formula  space group  case  method  remark  result
triclinic Rh3Al2Pt22  P1, #1  two widely spaced dopants  DFT-r2SCAN  -  density of states within about 0.4 eV of the Fermi level 1.158 states/eV per atom
TiNbMo4Ru2  R-3m  (11-20) surface, 6.6 Å film  r2SCAN+D3(BJ)-ATM  -  density of states within about 0.2 eV of the Fermi level 1.090 states/eV per atom
Ti2MoGe2Si4  -  film, in (001) orientation,, ≈13-Å-thick layer with the outermost Si substituted by Pt, indices in the ordered crystal's lattice basis  DFT-PBEsol  -  work function 4.79 eV
hexagonal La2CrAl3  P63/mmc, #194  W substituting for Cr (W_Cr), 1/6 substitution  vdW-DF2  doubtful: it includes the strain energy of another functional's geometry  substitution energy 0.00 eV
monoclinic Mg2Zn4In3GaO12  Pm, #6  -  MACE-MPA-0+D3(BJ) (machine-learned potential)  -  energy of formation -1.84 eV per atom
hexagonal TiZnGa  P-6m2, #187  -  HSEsol  -  density of states within about 0.2 eV of the Fermi level 0.293 states/eV per atom; mean Fermi velocity 4.815 10⁵ m/s
monoclinic La6RuTe5  C2/m, #12  (010)-oriented surface, 13.4 Å thick film  SCAN+rVV10  -  work function 3.12 eV
hexagonal IrZnIn2  P63/mmc, #194  (11-20)-oriented surface, 11.1 Å thick film  BEEF-vdW  doubtful: it includes the strain energy of another functional's geometry  surface energy 0.79 J/m²
β-mercury sulfide  -  Pb substituting for Hg (Pb_Hg), doped with 6.25% lead  DFT-r2SCAN  -  lattice constant a 5.965 Å; mean distance from the doped site to its 4 nearest neighbours 2.810 Å; change in volume per atom 1.876 %
rhombohedral Sn3Ge3Si8  R3m, #160  neutral Ge vacancy (V_Ge) (site 2 of 3), relative to the pure elements, supercell of 42 atoms  DFT (LDA)  doubtful: it includes the strain energy of another functional's geometry  defect formation energy 2.07 eV
cubic Rb2MgMnF6  Fm-3m, #225  Au substituting for Mg (Au_Mg), 1/4 substitution  DFT-r2SCAN  -  net spin moment of the cell 19 μB; largest spin moment on one atom 4.468 μB
Hf5Mn4Ru  P4/mmm  (110) surface, 6.7 Å film  DFT-PBEsol  -  work function 4.43 eV
tetragonal BaCrO4 (barium chromate)  I41/amd, #141  (110)-oriented surface, 11.1 Å thick film  DFT-r2SCAN  -  ionization potential 7.06 eV
Zn2Sn2GeO8  C2/m  -  DFT-PBEsol  -  bulk modulus 52 GPa
tetragonal Ti2TaSn  P4/mmm, #123  -  PET-OMat-S (machine-learned potential)  -  volume 18.3 Å³ per atom
Ge3Sn5  I-42m  -  rSCAN  doubtful: it includes the strain energy of another functional's geometry  energy of formation 0.03 eV per atom
monoclinic Mg4W3TeO16  C2, #5  -  DFT-HSE06  -  energy of mixing from MgWO4 and MgTeO4 in the P2/c structure -5.696 meV/atom
orthorhombic RbLi2F3  Immm, #71  (100)-oriented surface, 5.8 Å thick film  r2SCAN+SOC  -  electron affinity 0.57 eV
trigonal HfPtS4  P-3m1, #164  neutral S vacancy (V_S) (next to 3 Hf), supercell of 24 atoms  B1WC  doubtful: a hybrid seldom loses a moment, so this one has probably kept a false state from its start  calculated widest gap near the Fermi level 1.087 eV; net spin moment of the cell 0.000 μB; largest spin moment on one atom 0.000 μB
monoclinic LiAuHg4In2S8  Pm, #6  -  r2SCAN0  -  calculated band gap 2.53 eV
orthorhombic HfTi2Se  Cmcm, #63  (110)-oriented surface, 9.9 Å thick film  DFT-HSE06  -  density of states within about 0.2 eV of the Fermi level 0.411 states/eV per atom
tetragonal FeZn  P4/mmm, #123  (110)-oriented surface, 10.7 Å thick film  r2SCAN+rVV10  -  density of states within about 0.2 eV of the Fermi level 0.592 states/eV per atom; spin polarisation near the Fermi level -47.93 %; largest spin moment on one atom 2.946 μB
rhombohedral InGa2Al3P6  R3, #146  -  DFT-PBEsol  -  energy of formation -0.44 eV per atom
Zr3C2N  -  film, in (10-10) orientation,, ~8 Å slab cut parallel to the {211} planes of the cubic parent structure  DFT-PBEsol  -  calculated band gap 0.00 eV